Computed values

bare Ru(0001) versus dried amorphous SiO2, with strained, exposed Si and 1.4 free OH per nm², initial uptake of tricarbonyl(trimethylenemethane)ruthenium with no inhibitor, 10 Pa precursor partial pressure | transition-state theory on rev-vdW-DF2//r2SCAN+rVV10 (no better than guessing on published processes) (remark: this method missed its lab check on sticking probabilities; first steps on ideal surfaces, not a film's selectivity; one patch of a glass that a learned potential made; the limits are for a further step that takes 1 s or no time; the slab has a lower form; this approach missed its lab check on selectivity; uptake on Ru(0001) may be too high; uptake on dried SiO2 is rough) | lower limit of log10 of the uptake rate on Ru(0001) over that on dried SiO2 (150 °C): 9.0 | lower limit of log10 of the uptake rate on Ru(0001) over that on dried SiO2 (250 °C): 8.2 | lower limit of log10 of the uptake rate on Ru(0001) over that on dried SiO2 (350 °C): 7.7 | upper limit of log10 of the uptake rate on Ru(0001) over that on dried SiO2 (150 °C): 10.6 | upper limit of log10 of the uptake rate on Ru(0001) over that on dried SiO2 (250 °C): 12.0 | upper limit of log10 of the uptake rate on Ru(0001) over that on dried SiO2 (350 °C): 12.9